Calculated properties

compound  symmetry  system  functional  remark  result  experiment
ZnMgGeS4  No. 74  -  MACE-MPA-0 (machine-learned potential)  -  Hill shear modulus 19.27 GPa; modulus of elasticity (Hill average) 52.73 GPa; isotropic Poisson ratio (VRH) 0.368; longitudinal sound speed in the polycrystalline material 5.180 km s⁻¹; transverse elastic wave velocity in the polycrystal 2.364 km s⁻¹; Debye characteristic temperature from elastic data 292.3 K  -
red zinc diphosphide (001)  -  13.8 Å film  PBEsol  -  average nearest-neighbor distance ⟨d_NN⟩ 2.223 Å; vertical distance between the film's topmost and bottommost nuclei 11.98 Å; separation of the closest pair of atoms 2.171 Å  -
alpha-aluminum  -  -  LDA  -  cell length a 3.995 Å; volumetric mass density 2.810 g/cm^3; average nearest-neighbor distance ⟨d_NN⟩ 2.825 Å; avg. distance from Al to its 12 NNs 2.825 Å  a = 4.049 Å (cubic, 300 K), density = 2.7 g/cm³ (fcc)
Si4Ge3C  No. 8  -  GFN1-xTB (tight binding)  -  DOS near E_F (about ±0.4 eV) 0.147 states/eV per atom; ΔH_mix relative to SiGe (P63mc) and SiC (P63mc) 148.1 meV atom⁻¹  -
HfSiC2  No. 160  phosphorus substitutional on carbon (P_C) (next to 3 Hf and 1 Si), under +2.25% of biaxial strain in the (0001) plane (on the ordered crystal's own axes), 7.14% P  revPBE  doubtful: the moment doesn't fit the electron count, so bands are partly filled on this k-mesh  net spin magnetisation per cell 0.889 μ_B; highest spin magnetic moment among all atomic sites 0.047 μ_B  -
MgSnN2  R3m  (11-20) surface, 10.1 Å film  r²SCAN  -  electron affinity χ 4.60 eV  -
ZnMg2S3  No. 71  gold substitutional on zinc (Au_Zn), 1 in 5  revPBE+D3  -  theoretical max. energy gap near E_F 0.772 eV; theoretical E_gap (HOMO-LUMO) 0.000 eV  -
MoW2NbS8  No. 156  neutral molybdenum antisite on the tungsten site (Mo_W) (site 1 of 2), 36-atom cell  PBE  doubtful  DOS near E_F (about ±0.4 eV) 0.185 states/eV per atom  -